Task: estimate the r²SCAN result for Ir3ZnAl2 [P4/mmm].
Answer: shortest Ir–Al bond length 2.55 Å and shortest Ir–Zn bond length 2.62 Å

Task: estimate the r²SCAN result for YMg5 [P-62m].
Answer: smallest magnesium–magnesium separation d_min 3.12 Å and shortest Y–Mg bond length 3.33 Å

Q: What does r²SCAN+U give for LiNpMo2O8 [C2]?
A: The shortest Mo–O bond length is 1.77 Å, the shortest Li–O bond length is 2.04 Å and the shortest Np–O bond length is 2.42 Å.

Task: estimate the r²SCAN result for Cu4Se5S [Pmmn].
Answer: shortest Cu–S bond length 2.23 Å, smallest selenium–selenium separation d_min 2.36 Å and shortest Cu–Se bond length 2.37 Å

Task: estimate the r²SCAN+U result for Cu2 Na1 O2 [Pnma, no. 62].
Answer: shortest Cu–O bond length 1.85 Å and shortest Na–O bond length 2.29 Å

Q: What does r²SCAN+rVV10 give for Ba2 Bi2 Sr1 [P4/mbm, no. 127]?
A: The shortest Sr–Bi bond length is 3.48 Å and the smallest barium–barium separation d_min is 3.51 Å.

Q: What does r²SCAN give for Ba1 Ho4 O17 Si5 [P21/m, no. 11]?
A: The shortest Si–O bond length is 1.61 Å, the shortest Ho–O bond length is 2.19 Å and the shortest Ba–O bond length is 2.68 Å.

Q: What does r²SCAN+U give for Cr3O5 [C2/c]?
A: The shortest Cr–O bond length is 1.87 Å.

Task: estimate the r²SCAN result for NbFeGe [P4/nmm].
Answer: shortest Fe–Ge bond length 2.49 Å and shortest Nb–Ge bond length 2.66 Å

Task: estimate the r²SCAN result for Ti2MnPdSb2 [R3m].
Answer: shortest Ti–Mn bond length 2.56 Å, shortest Mn–Sb bond length 2.60 Å and shortest Ti–Pd bond length 2.66 Å

Task: estimate the r²SCAN result for Co2 Ir2 Ru1 [P-3m1, no. 164].
Answer: smallest cobalt–cobalt separation d_min 2.42 Å, shortest Co–Ir bond length 2.63 Å and smallest ruthenium–ruthenium separation d_min 2.66 Å

Task: estimate the r²SCAN result for Mo1 Pd1 Ti2 [Fm-3m, no. 225].
Answer: shortest Ti–Mo bond length 2.71 Å and shortest Ti–Pd bond length 2.71 Å

Task: estimate the r²SCAN+U result for Ac1 La2 O8 Pu1 [P2/m, no. 10].
Answer: shortest Pu–O bond length 1.93 Å, shortest La–O bond length 2.35 Å and shortest Ac–O bond length 2.47 Å

Task: estimate the r²SCAN+U result for Ba4Y2Cu6O13 [Fmmm].
Answer: shortest Cu–O bond length 1.82 Å, shortest Y–O bond length 2.37 Å and shortest Ba–O bond length 2.69 Å

Q: What does r²SCAN give for La2ScAg3Sn4 [P-4m2]?
A: The shortest Ag–Sn bond length is 2.67 Å, the shortest Sc–Sn bond length is 2.88 Å and the shortest La–Ag bond length is 3.49 Å.

Task: estimate the r²SCAN+U result for Li3Ni(CO3)(PO4) [P21/m].
Answer: shortest C–O bond length 1.28 Å, shortest P–O bond length 1.53 Å, shortest Li–O bond length 1.89 Å and shortest Ni–O bond length 2.00 Å

Q: What does r²SCAN give for La1 S3 Y1 [Pnma, no. 62]?
A: The shortest Y–S bond length is 2.76 Å and the shortest La–S bond length is 2.87 Å.

Q: What does r²SCAN+U give for FeNpO4 [P21/c]?
A: The shortest Np–O bond length is 1.95 Å and the shortest Fe–O bond length is 2.04 Å.

Task: estimate the r²SCAN+U result for Cd1 Cu1 F6 Zn1 [C2/c, no. 15].
Answer: shortest Cu–F bond length 1.90 Å, shortest Zn–F bond length 2.00 Å and shortest Cd–F bond length 2.22 Å

Task: estimate the r²SCAN result for Ba2As6O11 [P-1].
Answer: shortest As–O bond length 1.69 Å and shortest Ba–O bond length 2.71 Å

Q: What does r²SCAN+U give for Mn2 O3 [R-3, no. 148]?
A: The shortest Mn–O bond length is 1.89 Å.

Q: What does r²SCAN give for Hf1 Mn1 Nb2 [Immm, no. 71]?
A: The shortest Nb–Mn bond length is 2.69 Å and the shortest Hf–Mn bond length is 2.76 Å.

Q: What does r²SCAN give for P1 Te1 Ti1 [Immm, no. 71]?
A: The smallest phosphorus–phosphorus separation d_min is 2.19 Å, the shortest Ti–P bond length is 2.56 Å and the shortest Ti–Te bond length is 2.84 Å.

Task: estimate the r²SCAN result for K1 O8 [P1, no. 1].
Answer: smallest oxygen–oxygen separation d_min 1.21 Å and shortest K–O bond length 2.72 Å

Task: estimate the r²SCAN result for Pd1 Sn6 Sr1 [Amm2, no. 38].
Answer: shortest Pd–Sn bond length 2.83 Å, smallest tin–tin separation d_min 3.00 Å and shortest Sr–Sn bond length 3.49 Å

Q: What does r²SCAN give for Mg11 Pt1 Sr1 [C2/m, no. 12]?
A: The shortest Mg–Pt bond length is 2.80 Å, the smallest magnesium–magnesium separation d_min is 2.87 Å and the shortest Sr–Mg bond length is 3.59 Å.

Q: What does r²SCAN give for Ba1 Ni1 [Cmcm, no. 63]?
A: The smallest nickel–nickel separation d_min is 2.26 Å and the shortest Ba–Ni bond length is 3.04 Å.

Q: What does r²SCAN give for Al1 Y2 Zn3 [Cm, no. 8]?
A: The smallest zinc–zinc separation d_min is 2.56 Å, the shortest Zn–Al bond length is 2.57 Å and the shortest Y–Zn bond length is 3.03 Å.

Q: What does r²SCAN give for F6 Rb5 [C2/m, no. 12]?
A: The shortest Rb–F bond length is 2.62 Å.

Task: estimate the r²SCAN result for CsNa3PbO4 [P-1].
Answer: shortest Pb–O bond length 2.07 Å, shortest Na–O bond length 2.24 Å and shortest Cs–O bond length 3.08 Å

Task: estimate the r²SCAN result for Cu1 Ga1 La1 [P63/mmc, no. 194].
Answer: shortest Cu–Ga bond length 2.53 Å and shortest La–Cu bond length 3.24 Å

Q: What does r²SCAN give for Cu1 Ge2 Mn2 [Pmma, no. 51]?
A: The shortest Mn–Ge bond length is 2.42 Å and the smallest copper–copper separation d_min is 2.57 Å.